Simulation summary

We ran PBE on Mg2Ti3O8 (space group P63mc) and found that its formation energy per atom is -2.97 eV per atom.
We ran PBE+U on Mn1 O4 Rb1 Sb1 (space group Pnma, No. 62) and found that its formation energy per atom is -1.90 eV per atom.